DFT results

At the DFT-PBEsol level, Bi at the Cd position in thiogallate-type CdAl2Se4 (1 in 5) shows an energy of substitution of 2.20 eV.

At the PBE+U level, zinc-blende BeS (F-43m) shows a volume of 14.5 Å3/atom.

At the DFT-PBEsol level, the (001) surface of Mn2SiGe (P21) (13.8 Å film) shows a net magnetic moment μ of 0.73 μB/atom.

At the PET-OMat-S (machine-learned potential) level, a (100) slab of aluminum antimonide AlSb (#63) (8.2 Å film) shows a surface energy σ of 0.43 J/m2.

According to revPBE, intermetallic PtAgCuIn (#47) has an electronic DOS in a window of about ±0.4 eV centered on the Fermi energy of 0.365 states/eV per atom.

When MgO (Fm-3m) is measured, the electron affinity is 1 eV. At the DFT-HSE06 level, wurtzite MgO(10-10) (14.3 Å film) shows an EA of 2.16 eV.

At the DFT-PBEsol level, S at the C position in TiMo3C2N2 (#164) (1 in 8) shows an electronic DOS in a window of about ±0.4 eV centered on the Fermi energy of 0.353 states/eV per atom.

At the DFT-r2SCAN level, a neutral Ti vacancy in α-Ti (36-atom cell) shows an electronic DOS in a window of about ±0.4 eV centered on the Fermi energy of 1.097 states/eV per atom.

At the DFT-r2SCAN level, a neutral N vacancy defect in zirconium nitride Zr3N4 (#141) (28-atom cell, N-rich) shows a defect formation energy of 3.67 eV.

According to DFT-PBE, a (110)-cut slab of intermetallic HfPd2 (about 10 Å thick, with Zn for the outermost Pd) has an average nearest-neighbor distance of 2.713 angstrom, a separation of the outermost nuclei along the surface normal of 7.543 angstrom and a separation between a replacement atom and the closest atom in the rest of the thin film of 2.847 angstrom.

According to DFT-r2SCAN, a neutral Sn-on-Cu antisite in NiAs-type SnCu (P63/mmc) (32-atom cell) (remark: doubtful) has an electronic DOS in a window of about ±0.4 eV centered on the Fermi energy of 0.314 states/eV per atom.

According to DFT (LDA), AlGaN2 (R-3m) (remark: doubtful) has a me* of 0.31 m0.

According to DFT-PBE, pyrite-type IrS2(001) (11.3 Å film) has an electron work function of 5.03 eV.

According to HSE06@PBE, Bi2Sb2SeS3Te2 (#6) has a theoretical Eg^dir of 1.222 eV.

At the DFT-PBEsol level, the (11-20) surface of MgHgZn2S4 (P3m1) (5.9 Å film) shows a theoretical Eg^dir of 2.215 eV.

In the lab, undoped SiO2 (amorphous) shows a band gap of 8.8 eV (photoconductivity threshold taken as the gap). At the PBE0@PBE level, Ag at the Si position in SiO2 (#182) (1 in 12) (remark: doubtful: the cell's symmetry or starting geometry may have kept it from a lower structure) shows a theoretical widest DOS gap near the Fermi level EF of 4.744 eV, a theoretical energy of the lowest unoccupied state relative to the highest occupied state of 1.926 eV and a largest atomic spin magnetic moment of 0.852 μ_B.